Calculations on La2AuGe (space group P21/m) with r2SCAN yield a density of electronic states g(E) within roughly 0.4 eV on either side of the Fermi level of 0.894 states/eV per atom.
Calculations on a neutral hafnium vacancy defect (site 1 of 3) in Hf5TiC2N4 (space group P-3m1) (36-atom cell) with r2SCAN+SOC yield a density of electronic states g(E) within roughly 0.4 eV on either side of the Fermi level of 0.203 states/eV per atom.
Calculations on a neutral selenium vacancy defect (site 4 of 6) in TiHfTaSe6 (space group P3m1) (36-atom cell) with rVV10 yield a density of electronic states g(E) within roughly 0.4 eV on either side of the Fermi level of 0.355 states/eV per atom.
Calculations on Al substituting for As (site 2 of 2) in Ca8As5S (space group I-4) (1 in 10) with PBEsol yield a density of electronic states g(E) within roughly 0.4 eV on either side of the Fermi level of 0.091 states/eV per atom.
With PBEsol, we obtain for a substitutional palladium impurity at the aluminum site in Pt3Al (space group Pm-3m) (1 in 8) a density of electronic states g(E) within roughly 0.4 eV on either side of the Fermi level of 0.743 states/eV per atom.
With PBEsol, we obtain for neutral antisite carbon on the selenium sublattice in Y8CTe4Se3 (space group R-3m) (32-atom cell) a density of electronic states g(E) within roughly 0.4 eV on either side of the Fermi level of 0.350 states/eV per atom.
Calculations on Zr2TiIn (space group P4/mmm) with HSE06 yield a density of electronic states g(E) within roughly 0.4 eV on either side of the Fermi level of 0.795 states/eV per atom.
Calculations on Y3Zn9Al2 (space group C2/m) with WC yield a density of electronic states g(E) within roughly 0.4 eV on either side of the Fermi level of 0.462 states/eV per atom.
Calculations on Zr5S8 (space group R-3m) with r2SCAN (remark: doubtful) yield a density of electronic states g(E) within roughly 0.4 eV on either side of the Fermi level of 0.409 states/eV per atom.
With r2SCAN, we obtain for a neutral Pt vacancy (site 1 of 5) in VPt14Zn (space group P4/mmm) (32-atom cell) a density of electronic states g(E) within roughly 0.4 eV on either side of the Fermi level of 1.013 states/eV per atom.
Calculations on MoIr3O8 (space group R-3) with v2-sregTM yield a density of electronic states g(E) within roughly 0.4 eV on either side of the Fermi level of 0.369 states/eV per atom.
Calculations on a neutral selenium vacancy defect (8-fold site) in CsCu4Se3 (space group P4/mmm) (32-atom cell) with r2SCAN yield a density of electronic states g(E) within roughly 0.4 eV on either side of the Fermi level of 0.586 states/eV per atom.
Calculations on a substitutional bismuth impurity at the zirconium site in MgZr3N (space group Pm-3m) (1 in 24) with HSE06 yield a density of electronic states g(E) within roughly 0.4 eV on either side of the Fermi level of 0.457 states/eV per atom.
With r2SCAN, we obtain for a neutral Al vacancy (site 2 of 3) in Zr2NiAl8 (space group P4/mmm) (33-atom cell) a density of electronic states g(E) within roughly 0.4 eV on either side of the Fermi level of 0.323 states/eV per atom.
With HSE06, we obtain for a substitutional germanium impurity at the aluminum site in V6MoAl (space group Pm-3) (1 in 4) a density of electronic states g(E) within roughly 0.4 eV on either side of the Fermi level of 0.663 states/eV per atom.
With HSE06, we obtain for YbHg (space group Pm-3m) (remark: doubtful) a density of electronic states g(E) within roughly 0.4 eV on either side of the Fermi level of 0.438 states/eV per atom.